First-principles data

formula	symmetry	case	theory	remark	result
tetragonal HfNi2Si2	I4/mmm	under -1.6% of biaxial strain in the (001) plane	rSCAN	-	density of states within about 0.4 eV of the Fermi level 0.525 states/eV per atom
tolbachite (copper(II) chloride)	-	sheet, 1 layer	DFT-LDA	-	largest spin moment on one atom 0.000 μB
trigonal Cd2MgSeTe2	P3m1	-	GGA-PBEsol	-	density 5.138 g/cm³; mean distance to the nearest neighbour 2.707 Å; lattice constant a 4.467 Å; lattice constant c 21.81 Å; mean distance from Mg to its 4 nearest neighbours 2.700 Å
trigonal CsTlI2	P-3m1	-	GGA-PBE	-	lattice constant a 5.176 Å; lattice constant c 9.007 Å; density 4.696 g/cm³; mean distance to the nearest neighbour 3.681 Å; shortest distance between two atoms 3.616 Å
Ge4TeS3	-	sheet	GGA-PBEsol	doubtful: it includes the strain energy of another functional's geometry	formation energy -0.13 eV per atom
orthorhombic SrAgAu4	Cmmm	-	PET-OMAD-S (machine-learned potential)	-	bulk modulus 100 GPa
trigonal tellurium	-	substitutional As, 1 in 27	GGA-PBE	doubtful: it includes the strain energy of another functional's geometry	substitution energy 0.21 eV
hexagonal TaTiAl6	P-6m2	neutral antisite Ta on the Al sublattice (site 1 of 2), 24-atom cell, from the pure elements	SevenNet-0 (machine-learned potential)	-	formation energy 0.25 eV
macedonite (lead titanate)	-	neutral native Ti interstitial, 30-atom cell, from the pure elements	r²SCAN	-	formation energy 1.27 eV
MgH4O2Cl2	C2/m	neutral Li interstitial, 36-atom cell, from the pure elements	PBE+D2	doubtful: it includes the strain energy of another functional's geometry	formation energy 0.97 eV
monoclinic HfZrSe4	C2/m	sheet, 3 layers	GGA-PBEsol	-	ionization potential 5.45 eV
Pt2Mo-type VNi2	Immm	(010) surface plane, 8.9 Å film	GGA-PBE	-	surface energy 2.84 J/m²
hexagonal MoPb2	P6222	(0001) surface plane, 5.0 Å film	r²SCAN	-	work function 3.79 eV
tetragonal MgMnGe	P4/nmm	(001) surface plane, 19.3 Å film	r²SCAN	doubtful	work function 3.43 eV
hexagonal AgZn3	P-6m2	-	MACE-MPA-0 (machine-learned potential)	-	volume 15.8 Å³ per atom
rhombohedral Li2GeTeO6	R3	neutral Te monovacancy, 40-atom cell	GGA-PBEsol	-	net spin moment of the cell 6 μB; largest spin moment on one atom 0.758 μB
GaAlSb2	R3m	(11-20) surface, 13.0 Å film	GGA-PBEsol	-	mean distance to the nearest neighbour 2.647 Å; distance between the film's outermost nuclei 11.49 Å; shortest distance between two atoms 2.626 Å
monoclinic NiPtAs4	P21/c	-	r²SCAN	-	bulk modulus 136 GPa
rhombohedral ZnGeN2 (zinc germanium nitride)	R3m	(11-20) surface plane, 9.5 Å film	DFT-LDA	-	electron affinity 5.30 eV
tetragonal ZrTiCoSi2	I-4m2	neutral antisite Si on the Ti sublattice, 25-atom cell, from the pure elements	GGA-PBEsol	-	formation energy 0.78 eV
tetragonal rutile vanadium dioxide	-	(100) surface plane, 4.6 Å film	GGA-PBE	-	density of states within about 0.2 eV of the Fermi level 0.413 states/eV per atom; spin polarisation near the Fermi level 99.54 %; largest spin moment on one atom 1.039 μB
tetragonal LiPt6Pd	P4/mmm	Ga atom occupying a Li lattice site, 1 in 4	GGA-PBE	-	lattice constant a 3.924 Å; lattice constant c 7.848 Å; mean distance from the doped site to its 12 nearest neighbours 2.762 Å; change in volume per atom 0.644 %
rock-salt indium nitride	Fm-3m	(001) surface plane, 13.9 Å film	GGA-PBEsol	doubtful	work function 4.32 eV
orthorhombic CoNiGeSi	Pmm2	(110) surface plane, 8.9 Å film	r²SCAN	-	density of states within about 0.2 eV of the Fermi level 0.605 states/eV per atom